Within r²SCAN ΔSCF on r²SCAN+rVV10 geometries, a surface Mo atom (bonded to 2 O and 10 Mo, and to Cl of the adsorbate; 1.1 Å below the adsorbate-free surface's top heavy atom; one of 2 alike) beside reacted WCl5 (split into Cl4W (on Mo and O) and Cl (on Mo)) on Mo(110), with half a layer of O in threefold hollows (2×1) (coverage 0.89 per nm²) (remark: its lab check passed, but had no case like this; other products may be lower) is found to have a Mo 3d5/2 core-level binding energy relative to E_F (calibrated against one experimental peak) of 228.30 eV, a Mo 3d5/2 BE shift from the substrate signal of 0.40 eV, an initial-state Mo 3d5/2 chemical shift referenced to the substrate signal of 0.47 eV and a final-state (screening) contribution to the Mo 3d5/2 binding energy shift from the substrate line of -0.07 eV.
Within PBEsol ΔSCF on r²SCAN+rVV10 geometries, a Mo atom (bonded to 4 N) of intact adsorbed Mo(NtBu)2(NMe2)2 on amorphous SiO2 with 4.1 F atoms/nm² (coverage 0.69 per nm²) (remark: its lab check passed, but had no case like this; one small patch, and a learned potential made the glass; the surface is metastable, as it has a lower form; its calibration, in a metal, may not carry over; less sure for a transition metal in a compound) is found to have a Mo 3d5/2 binding energy (referenced to the vacuum level of the adsorbate-free surface, calibrated to one measured line) of 235.87 eV.